Computed values

RhSbS3 (space group Pnma), tellurium substitutional on antimony / HSE (remark: further charges may be stable) / (−/+) transition level above the valence band: 0.64 eV / (−/+) transition level below the conduction band: 0.60 eV
CsCr(PO4)2 (space group C2/m) / r²SCAN / Dsw: 265 meV Å² / exchange stiffness parameter: 0.59 pJ/m
Cs2AgVS4 (space group Fddd), on the r2SCAN+rVV10 structure / an optimally tuned hybrid with spin-orbit coupling / theoretical lowest direct bandgap: 3.45 eV
HfZr2Pt2 (space group P4/mbm) / r²SCAN / electric field gradient (EFG) Vzz at hafnium nuclei: 16.6 ×10²¹ V/m² / magnitude of the Hf quadrupole coupling constant: 1353 MHz / max. NQR freq. (Hf): 290 MHz
V2IrC (space group R-3m) / r²SCAN / magnitude of the Ir quadrupole coupling constant: 260 MHz / max. NQR freq. (Ir): 130 MHz
tetragonal Bi2O2Te (101) on rhombohedral RbHoS2 (11-20) / r²SCAN+rVV10 with HSE06 band edges (remark: 4f levels left out) / ΔEc (Bi2O2Te relative to RbHoS2): -2.40 eV
trigonal yttrium oxide fluoride, tungsten interstitial defect / r²SCAN with HSE06 band edges (remark: further charges may be stable) / zero-phonon line for electron capture in charge state +3: 4.04 eV / Franck–Condon shift for electron capture at charge +3: 0.82 eV / mean phonon energy of the q → q − 1 electron-capture transition with q = +3: 59 meV / lower bound on the Huang–Rhys factor S for electron capture in charge state +3: 13.9 / classical electron capture barrier ΔEb (initial charge +3): 3.18 eV / emission peak energy for radiative electron capture in charge state +3: 3.22 eV
Hf2ON2 (space group I4/mmm), niobium substitutional on hafnium, in the growth that favours it most / r²SCAN with HSE06 band edges (remark: further charges may be stable) / defect formation enthalpy with the Fermi energy at midgap: 0.20 eV
ScWN3 (space group R3c), interstitial W / r²SCAN with HSE06 band edges (remark: further charges may be stable) / classical hole capture barrier from the configuration coordinate diagram (initial charge +4): 0.57 eV
Tm5V2O12 (space group C2/m) / r²SCAN+U shifted to the HSE06 gap / index of refraction n for 589 nm light: 1.59
RbPt(SO4)2 (space group P-1) / r²SCAN / F_vib(50 K): 86 meV per atom / F_vib(100 K): 84 meV per atom / F_vib(200 K): 72 meV per atom / F_vib(298 K): 53 meV per atom / F_vib(600 K): -35 meV per atom / F_vib(1000 K): -204 meV per atom
AgRhS2 (space group P2_1/m), holes / HSE06+SOC / absolute Seebeck coefficient S(T = 600 K) at doping level N = 1e+18 cm⁻³: 765 μV/K / absolute Seebeck coefficient S(T = 600 K) at doping level N = 1e+19 cm⁻³: 567 μV/K / absolute Seebeck coefficient S(T = 600 K) at doping level N = 1e+20 cm⁻³: 369 μV/K / absolute Seebeck coefficient S(T = 600 K) at doping level N = 1e+21 cm⁻³: 174 μV/K
NbCo2Ir (space group P4/mmm) / r²SCAN / EFG asymmetry parameter η at the Co site: 0.42
GaNbO4 (space group C2/m), O vacancy, site 4i at 0.14 0 0.02 / r²SCAN with HSE06 band edges / (−/0) acceptor level below the conduction band: 0.94 eV / (2−/−) double acceptor level above the valence band: 4.87 eV / (2−/−) double acceptor level below the conduction band: 0.25 eV
Fr2CrF5 (space group P4/mmm) / r²SCAN+SOC / magnetic anisotropy energy (MAE): -0.034 meV per magnetic atom
beta-Si3N4 (space group P63/m), Gd on Si's site / r²SCAN with HSE06 band edges / zero-phonon line for electron capture in charge state 0: 4.50 eV / Franck–Condon shift for electron capture at charge 0: 1.50 eV / emission peak energy for radiative electron capture in charge state 0: 3.00 eV / emission linewidth at 300 K for electron capture by the 0 charge state: 0.83 eV
scandium orthoniobate (space group Pnc2), niobium-on-scandium antisite defect / r²SCAN with HSE06 band edges / (2−/−) double acceptor level above the valence band: 4.53 eV / (2−/−) double acceptor level below the conduction band: 0.39 eV
Cs3Al2Sb3 (space group P21/m), Cr on Al's site / DD-RSH-CAM / (0/+) donor level above the valence band: 0.16 eV / (0/+) donor level below the conduction band: 1.30 eV / (−/0) acceptor level above the valence band: 0.45 eV / (−/0) acceptor level below the conduction band: 1.00 eV / (2−/−) double acceptor level above the valence band: 1.42 eV / (2−/−) double acceptor level below the conduction band: 0.03 eV
BaSb2B2O7 (space group R32), lanthanum substitutional on barium, in the growth that favours it most / r²SCAN with HSE06 band edges (remark: further charges may be stable) / defect formation energy ΔHD,q (q = +1, EF = EV): -0.84 eV
tetragonal Bi2O2Se (103) on tetragonal AlGaAs2 (100) [zincblende (110)] / r²SCAN+rVV10 with HSE06 band edges (remark: this method missed its lab check) / ΔEc (Bi2O2Se relative to AlGaAs2): -1.57 eV
SrGa12O19 (space group P63/mmc), electrons / r²SCAN+SOC / absolute Seebeck coefficient S(T = 300 K) at doping level N = 1e+18 cm⁻³: -330 μV/K / absolute Seebeck coefficient S(T = 300 K) at doping level N = 1e+19 cm⁻³: -150 μV/K / absolute Seebeck coefficient S(T = 300 K) at doping level N = 1e+20 cm⁻³: -41 μV/K
FePS (space group P2_1/c), electrons / HSE06+SOC / absolute Seebeck coefficient S(T = 300 K) at doping level N = 1e+18 cm⁻³: -607 μV/K / absolute Seebeck coefficient S(T = 300 K) at doping level N = 1e+19 cm⁻³: -409 μV/K / absolute Seebeck coefficient S(T = 300 K) at doping level N = 1e+20 cm⁻³: -218 μV/K / absolute Seebeck coefficient S(T = 300 K) at doping level N = 1e+21 cm⁻³: -73 μV/K
Bi2Te3 (space group Fmm2), electrons / r²SCAN+SOC (remark: The undoped crystal's own electrons and holes change the coefficient by 10 μV/K or more up to 10¹⁸ per cm³ at 300 K, up to 10¹⁹ at 600 K and up to 10²⁰ at 900 K, and the second set's often at heavier doping and lower temperature too. Those values hang on the gap, and on giving electrons and holes the same relaxation time. r2SCAN usually makes a gap too narrow. HSE06 gives these bands a gap of 0.17 eV) / maximum PF/τ at 900 K: 22 ×10¹⁰ W/(m K² s)
Fe4Rh3Ir (space group Pmmm) / r²SCAN+SOC / magnetocrystalline anisotropy energy per unit volume: 0.011 MJ/m³ / magnetic anisotropy energy (MAE): 0.0018 meV per magnetic atom
BAsO3 (space group P21/c) / r²SCAN+rVV10 / F_vib(600 K): 0.0 meV per atom
dizinc titanate (space group Fd-3m) / r²SCAN / polaron effective mass mp* (holes): 3.1 m₀
Ba5Bi2P (space group Pnma) / r²SCAN+rVV10 / volume: 41.0 Å³ per atom
Sc4Pd2AuIn (space group R-3m), 197Au Mössbauer spectrum / r²SCAN / gold quadrupole splitting Δ: 0.67 mm/s / electric field gradient (EFG) Vzz at gold nuclei: 6.36 ×10²¹ V/m² / EFG asymmetry parameter η at the Au site: 0.00
Li7Cu2N3 (space group R-3m) / r²SCAN shifted to the HSE06 gap / absorption coefficient at 589 nm from direct transitions: 11 per μm
LaFe4Ga8 (space group I4/mmm) / r²SCAN+SOC / magnetocrystalline anisotropy energy per unit volume: 0.50 MJ/m³ / magnetic anisotropy energy (MAE): 0.16 meV per magnetic atom
Ba2AgSb (space group Amm2) / r²SCAN+rVV10 / EFG asymmetry parameter η at the Sb site: 0.17
Zr4Pt (space group I4/mmm) / r²SCAN / electron population outside the atomic regions per formula unit: 0.18